First-principles data

Within HISS, the (10-10) Cr3Fe3GeAs2 surface [P-62m] (15.3 Å thick film) is found to have a net magnetization of 2.01 Bohr magnetons per atom.

Within AM05, the (110) ordered InTe0.5S0.5 surface [Pmn21] (12.5 Å thick film) is found to have an ionization potential (IP) of 5.01 eV.